CuP2 in P21/c (-0.5% biaxial strain in the (010) plane) was studied in SevenNet-l3i5+D3(BJ) (machine-learned potential), where its E_strain equals 0.279 meV/atom and its mean in-plane normal stress in the tension-positive convention equals -0.611 GPa.